Simulation summary

Calculations on SrTiO₃(100)/MgAl₂O₄(100), coincidence cell 2 with r2SCAN+rVV10 yield a shortest interfacial contact distance of 1.85 Å.
Calculations on TiGa₃(112)/BeS(110) with r2SCAN+rVV10 yield a shortest interfacial contact distance of 2.42 Å and an interfacial dipole of -0.270 eV.
Calculations on P-62m TaN(10-11) on Pnma CaZrO3(100) with r2SCAN+rVV10 yield a shortest interfacial contact distance of 1.92 Å and an interfacial dipole of 0.842 eV.
With r2SCAN+rVV10, we obtain for Mo₂GaC(0001)/orthorhombic BiVO₄(001) a shortest interfacial contact distance of 2.03 Å and an interfacial dipole of -0.217 eV.
With r2SCAN+rVV10, we obtain for Zr₅Ge₃(0001)/KSmS₂(0001) a shortest interfacial contact distance of 2.60 Å and an interfacial dipole of 2.53 eV.
With r2SCAN+rVV10, we obtain for PtGe(101)/BAs(110) a shortest interfacial contact distance of 2.03 Å and an interfacial dipole of -0.344 eV.
Calculations on P4/nmm TaMoN(001) on I4/mmm Ba2ZrS4(001) with r2SCAN+rVV10 yield a shortest interfacial contact distance of 2.72 Å and an interfacial dipole of -0.246 eV.
Calculations on HoMg(100)/NaCl(100) with r2SCAN+rVV10 yield a shortest interfacial contact distance of 2.85 Å and an interfacial dipole of 1.45 eV.
Calculations on In(101)/monoclinic Al₂O₃(100) with r2SCAN+rVV10 yield a shortest interfacial contact distance of 3.16 Å and an interfacial dipole of 0.341 eV.
Calculations on Fm-3m TiN(100) on P63mc CdSe(10-10) with r2SCAN+rVV10 yield a shortest interfacial contact distance of 2.39 Å and an interfacial dipole of -1.73 eV.
Calculations on HfW₂(111)/La₄Ti₃O₁₂(0001) with r2SCAN+rVV10 yield a shortest interfacial contact distance of 2.07 Å and an interfacial dipole of 2.77 eV.
With r2SCAN+rVV10, we obtain for Fm-3m Al(110) on Fm-3m K2PdCl6(110) a shortest interfacial contact distance of 2.19 Å and an interfacial dipole of -2.18 eV.
Calculations on Pbcn W2C(010) on Cmc21 Si2N2O(110) with r2SCAN+rVV10 yield a shortest interfacial contact distance of 2.21 Å and an interfacial dipole of -0.210 eV.
With r2SCAN+rVV10, we obtain for Pm-3m MgAu(111) on Pnma BaSi2O5(100) a shortest interfacial contact distance of 1.96 Å and an interfacial dipole of 2.83 eV.
Calculations on VRh₃(110)/perovskite CaSnO₃(010), coincidence cell 2 with r2SCAN+rVV10 yield a shortest interfacial contact distance of 1.79 Å and an interfacial dipole of -0.0194 eV.
With r2SCAN+rVV10, we obtain for Ag(111)/SiO₂(100) (P4₃2₁2) a shortest interfacial contact distance of 2.24 Å.
With r2SCAN+rVV10, we obtain for P-3m1 PtSe2(0001) on Fm-3m GeTe(111) a shortest interfacial contact distance of 2.88 Å and an interfacial dipole of 0.403 eV.
Calculations on Fm-3m Au(100) on P4/nmm LaSF(001) with r2SCAN+rVV10 yield a shortest interfacial contact distance of 2.49 Å and an interfacial dipole of 0.478 eV.
Calculations on InP(110)/Cu₂O(110) with r2SCAN+rVV10 yield a shortest interfacial contact distance of 2.20 Å.
Calculations on Fm-3m LaSe(100) on Cmce LaOS(201) with r2SCAN+rVV10 yield a shortest interfacial contact distance of 2.26 Å and an interfacial dipole of -0.209 eV.
With r2SCAN+rVV10, we obtain for Au(111)/SnWO₄(010) a shortest interfacial contact distance of 2.74 Å and an interfacial dipole of 1.22 eV.
Calculations on Ru(0001)/ZnSnAs₂(110) with r2SCAN+rVV10 yield a shortest interfacial contact distance of 2.37 Å and an interfacial dipole of 0.602 eV.
Calculations on Pnnm CuSe2(010) on P-3m1 TiS2(0001) with r2SCAN+rVV10 yield a shortest interfacial contact distance of 3.19 Å and an interfacial dipole of -0.800 eV.
With r2SCAN+rVV10, we obtain for Ta₂C(0001)/CaMg₂N₂(0001), coincidence cell 2 a shortest interfacial contact distance of 1.91 Å and an interfacial dipole of 2.31 eV.